Calculated properties

According to r2SCAN, Cd2 S3 Se2 Zn3 (Immm) has a density ρ of 5.913 g/cc, a mean NN distance of 2.635 angstrom, a length of lattice vector a of 3.757 angstrom, a lattice parameter b of 5.340 angstrom, a cell parameter along the c axis of 18.90 angstrom and an avg. distance from Cd to its 6 NNs of 2.704 angstrom. According to HSE06, Ga substituting for Al in a sheet of AlAsSiS (1 in 12) has a calculated maximum gap around the Fermi energy of 2.506 eV and a calculated energy of the lowest unoccupied state relative to the highest occupied state of 2.506 eV. According to MS1, an antimony atom occupying a selenium lattice site (Sb_Se) (site 4 of 8) in Cd4 Hg1 Se8 Zn3 (P3m1) (sublattice concentration 1/24) (remark: doubtful: the moment doesn't fit the electron count, so bands are partly filled on this k-mesh) has a total spin moment per cell of 0.546 μB and a highest spin magnetic moment among all atomic sites of 0.117 μB. According to HSE06, a neutral zinc-on-yttrium antisite (Zn_Y) (14-fold site) in Bi1 Y5 Zn2 (I4/mcm) (32-atom simulation cell, with respect to the elemental phases) (remark: doubtful: it includes the strain energy of another functional's geometry) has an E_form of 0.2 eV. At the PBEsol level, the (101) surface of La5Ag4Cu (P4/mmm) (14.5 Å film) shows a surface formation energy of 1.0 J m⁻². At the r2SCAN level, Cu2 Ga2 Se5 Zn1 (Cm) shows a density ρ of 5.476 g/cc, a mean NN distance of 2.402 angstrom, a length of lattice vector a of 20.55 angstrom, a lattice parameter b of 3.956 angstrom, a cell parameter along the c axis of 5.637 angstrom and a lattice angle β of the conventional cell of 105.9 degrees. According to SOGGA, a mercury atom occupying a gold lattice site (Hg_Au) (next to 2 In, 4 Mg and 3 Y) in Au3 In1 Mg2 Y3 (Cm) (sublattice concentration 1/9) (remark: doubtful: it includes the strain energy of another functional's geometry) has a substitutional energy of 0.6 eV. According to HSE06, the (100) surface of Ge2C (I-4m2) (7.0 Å film) has a N(E) within ~0.2 eV of EF of 0.157 states/eV per atom. At the rVV10 level, Ba2ZnO3 (C2/c) (remark: doubtful: it includes the strain energy of another functional's geometry) shows an E_form of -2.4 eV/atom. At the PBEsol level, a neutral boron-on-phosphorus antisite (B_P) in B1 Co2 La1 P1 (I4mm) (25-atom simulation cell, with respect to the elemental phases) shows an E_form of 1.6 eV. At the SevenNet-0 (machine-learned potential) level, a 2D form of Br1 I1 S2 Sc2 (Pmm2) (1 ML) (remark: doubtful: it includes the strain energy of another functional's geometry) shows an E_form of -1.8 eV/atom. According to r2SCAN, Co1 In2 Sc3 (P4/mmm) has a magnetization M of 0.1 Bohr magnetons per atom. According to r2SCAN+rVV10, half-Heusler MnIrSn has a magnetization M of 1.3 Bohr magnetons per atom. At the r2SCAN+D3(BJ)+SOC level, a gold atom occupying an iridium lattice site (Au_Ir) (site 1 of 2) in Ir2 Ru3 (P-6m2) (6.25% Au substitution) shows a N(E) within ~0.4 eV of EF of 0.875 states/eV per atom. At the vdW-DF3-opt2 level, the Nb1 Pd4 (100) surface (I4/m) (6.2 Å thick layer) (remark: doubtful: it includes the strain energy of another functional's geometry) shows a surface formation energy of 2.4 J m⁻². At the PET-OMat-S (machine-learned potential) level, the Au2 Zn4 Zr3 (001) surface (C2/m) (21.0 Å thick layer) shows a surface formation energy of 1.2 J m⁻². According to SevenNet-l3i5 (machine-learned potential), BaAu3In3 (Pmmn) has a bulk modulus B0 of 53 GPa. At the PBEsol+DMFT level, As1 La1 O1 Ru1 (P4/nmm) shows a calculated band-gap energy of 0.0 eV. At the HISS level, the Ba2 Sn1 Te3 (001) surface (C2/c) (18.1 Å thick layer) shows a calculated direct band gap of 2.221 eV. At the PBEsol+DMFT level, Ni1 Pd2 (Immm) shows a calculated band-gap energy of 0.0 eV. At the TM level, the C3 O2 Ti6 (110) surface (C2/m) (13.0 Å thick layer) (remark: doubtful: it includes the strain energy of another functional's geometry) shows a surface formation energy of 3.1 J m⁻². According to r2SCAN, a sulfur atom occupying an oxygen lattice site (S_O) in Ba2 O6 Sn1 Zr1 (I4/mmm) (sublattice concentration 1/18) has a length of lattice vector a of 5.904 angstrom, a cell parameter along the c axis of 8.632 angstrom, an average distance from the dopant site to its 2 nearest neighbors of 2.435 angstrom and a relative variation of the volume per atom of 4.054 %. According to rev-vdW-DF2, C1 N2 Si3 W6 (P2) has a N(E) within ~0.4 eV of EF of 0.412 states/eV per atom. According to PBEsol, Pt2ZnSi2 (C2/m) has a N(E) within ~0.4 eV of EF of 0.271 states/eV per atom, an isotropic shear modulus μ (Hill approximation) of 62.08 GPa, a Hill Young's modulus EH of 165.1 GPa and a Poisson's ratio (Voigt–Reuss–Hill average) of 0.330. At the PBE0 level, a tellurium atom occupying an antimony lattice site (Te_Sb) in Cs1 Sb1 Sn1 (P63mc) (sublattice concentration 1/8) (remark: doubtful) shows a calculated energy of the lowest unoccupied state relative to the highest occupied state of 0.000 eV, a total spin moment per cell of 0.001 μB and a highest spin magnetic moment among all atomic sites of 0.001 μB. According to MACE-MPA-0 (machine-learned potential), the (0001) surface of NpPd3 (P63/mmc) (16.5 Å film) has a surface formation energy of 1.1 J m⁻². At the EAM (force field) level, Au1 Cu1 Ni3 Zr1 (R3m) shows an isotropic aggregate VS of 2.275 km s⁻¹ and a Debye temperature ΘD from the average sound velocity of 319.9 K. At the PBEsol level, Ir5 Pt1 (Cmmm) shows a bulk modulus B0 of 368 GPa. According to HSE06, Al2 Hf1 Sc4 (R-3m) has a N(E) within ~0.2 eV of EF of 0.661 states/eV per atom. At the SevenNet-l3i5 (machine-learned potential) level, Au3 Bi2 Mg8 (Cmmm) shows a bulk modulus B0 of 43 GPa. At the r2SCAN level, the Ba2 Lu1 O6 W1 (110) surface (Fm-3m) (5.9 Å thick layer) shows a N(E) within ~0.2 eV of EF of 0.341 states/eV per atom. According to PBEsol, a neutral silicon-on-technetium antisite (Si_Tc) in Si1 Tc1 (P213) (calculated in a cell of 32 atoms) has a N(E) within ~0.4 eV of EF of 0.625 states/eV per atom.